First-principles data

1. MoP in P-6m2, freestanding 3.02-nm-thick (0001)-oriented thin film, 19 atomic layers, both faces Mo-terminated, with 5.5 O atoms/nm² adsorbed in an ordered layer on the top face: r2SCAN meta-GGA relaxed interlayer distance between layers 1 and 2 from the top 1.481 Å, relaxed interlayer distance between layers 2 and 3 from the top 1.651 Å, relaxed interlayer distance between layers 3 and 4 from the top 1.580 Å
2. TiN in Fm-3m, free-standing 1.06 nm thick (100) film, 5 atomic layers, with 5.6 Cl atoms/nm² adsorbed in an ordered layer on the top face: r2SCAN meta-GGA relaxed interlayer distance between layers 1 and 2 from the top 2.123 Å, relaxed interlayer distance between layers 2 and 3 from the top 2.140 Å, relaxed interlayer distance between layers 3 and 4 from the top 2.125 Å
3. Rh in Fm-3m, freestanding 1.21-nm-thick (110)-oriented thin film, 9 atomic layers, with 9.8 H atoms/nm² adsorbed in an ordered layer on the top face: r2SCAN meta-GGA (remark: magnetic here, unlike the bulk, perhaps spuriously) relaxed interlayer distance between layers 1 and 2 from the top 1.314 Å, relaxed interlayer distance between layers 2 and 3 from the top 1.353 Å, relaxed interlayer distance between layers 3 and 4 from the top 1.343 Å
4. Ru2Al3 in I4/mmm, freestanding 1.26-nm-thick (101)-oriented thin film, 21 atomic layers, both faces Al-terminated and cut 0.58 Å above the next Al layer: r2SCAN meta-GGA relaxed interlayer distance between layers 1 and 2 from the top 0.327 Å, relaxed interlayer distance between layers 2 and 3 from the top 0.571 Å, relaxed interlayer distance between layers 3 and 4 from the top 0.528 Å